1. aqueous-phase deprotonation [Hg(C3H4N2)(H2O)5]²⁺ → [Hg(C3H4N2)(OH)(H2O)]⁺ + H⁺ + 3 H2O, ligand, in any protonation state: imidazole: ωB97M-V/C-PCM//B3LYP-D4 with no outer waters and a literature proton hydration energy (remark: the same calculation in ωB97M-V/SMD missed its lab check) −log₁₀ K_a (T = 25 °C) -4.2
2. adsorbate-free Co(0001), surface Co atom (bonded to 9 Co, and to Br and Hf of the adsorbate; 0.1 Å above the adsorbate-free surface's top heavy atom; one of 2 alike) beside intact adsorbed HfBr4, at a coverage of 1.19/nm²: RPBE ΔSCF on r2SCAN+rVV10 geometries (remark: its lab check passed, but had no case like this; about the mean of a spin-split line) ΔBE(Co 2p3/2) vs. the substrate peak -0.17 eV
3. substitutional Ir at the Al site 4.3 Å below the Al/Rh-terminated RhAl(110) surface: r2SCAN+rVV10 on rescaled rev-vdW-DF2 geometries (remark: the same calculation in rev-vdW-DF2 missed its lab check on pure metals) substitution energy E_sub (Ir on the Al site, elemental solid reference states) 3.97 eV
4. monoclinic HfO2(001) between Ti3AlC(001) electrodes, added Cl atom (bonded to 5 Ti at 2.31 to 2.40 Å; 0.8 Å into the electrode from the electrode's outer plane) at Cl on C's site (0.8 Å into the electrode from the electrode's outer plane) in a stack: r2SCAN ΔSCF (remark: atoms' shifts narrowly missed their lab check; one small model of the interface; includes a wider rearrangement of the stack; the stack's own moments are left out) Cl 2p3/2 core-electron binding energy (CEBE) from the Fermi level, with one-line calibration to experiment 200.74 eV